DFT results

At the rev-vdW-DF2//r2SCAN+rVV10 level, the etch step (*Ge)2(*GeH)GeF + HCl(g) → (*Ge)2GeClF + *GeH2 (HCl breaking the Ge-Ge dimer bond) on Ge(100)-(2×1):H with one H per dimer atom (1.28 nm² surface cell) (remark: r2SCAN+rVV10 missed its lab check on barriers) shows an activation barrier (from the adsorbed state) of 1.24 eV, a transition-state energy (relative to the separated reactants) of 0.91 eV and a reverse barrier of 1.61 eV. At the RPBE level, the (20-21) twin plane in WC-type WC (remark: not checked against measurements) shows a work of separation of 4.33 J/m². At the ωB97X-D3(BJ) level, gaseous Ir(C4H6) (name: (butadiene)iridium) shows a zero-point energy of 2.394 eV. At the PBEsol on rescaled r2SCAN geometries level, scandium trialuminide (Pm-3m) (remark: not checked against measurements) shows a bulk ballistic conductance per area at 300 K (along [100]) of 0.584 ×10¹⁵ S/m². At the ωB97M-V/SMD//B3LYP-D4 level, the Si(OH)3–SiH2OH molecule in water (starting species, no attack yet on the dash-marked bond) shows a Si-Si Wiberg bond order (bond to the leaving group) of 0.88, an intrinsic atomic orbital charge on the central Si of 1.54 e, an intrinsic atomic orbital charge on the leaving Si of 0.78 e, a HOMO energy of -10.023 eV and a LUMO energy (may be a diffuse state) of 0.666 eV. According to PBE0-D4//rev-vdW-DF2, solid Rh(C5H7O3)3 (C5H7O3 has SMILES COC(=O)C=C(C)[O-]) (hypothetical molecular crystal isostructural with its aluminum counterpart, space group P-1, 2 formula units per primitive cell) (remark: the same calculation in rev-vdW-DF2 missed its lab check on differences between like compounds) has a static sublimation energy (no vibrations) of 129.5 kJ/mol, a sublimation enthalpy at 298 K (estimated as the static energy minus 2RT) of 124.5 kJ/mol and a D4 dispersion part of the static sublimation energy of 135.6 kJ/mol. At the binary-encounter-Bethe (BEB) theory on Hartree-Fock orbitals with an ωB97M-V threshold level, gaseous SnH2(NMe2)2 (name: bis(dimethylamido)dihydridotin) (remark: not checked against measurements) shows a total electron-impact ionization cross section at 50 eV of 19.0 Å², a total electron-impact ionization cross section at 70 eV of 20.1 Å², a total electron-impact ionization cross section at 100 eV of 19.4 Å², a total electron-impact ionization cross section at 200 eV of 15.3 Å², a total electron-impact ionization cross section at 500 eV of 8.87 Å² and a total electron-impact ionization cross section at 1000 eV of 5.35 Å². At the PBE0-D3(BJ)//ωB97X-D3(BJ) level, the gas-phase dissociative ionization e⁻ + HfCp(NH2)2 → Hf(NH2)2⁺ + Cp + 2 e⁻ (remark: not checked against measurements) shows a thermochemical threshold energy at 0 K of 10.46 eV.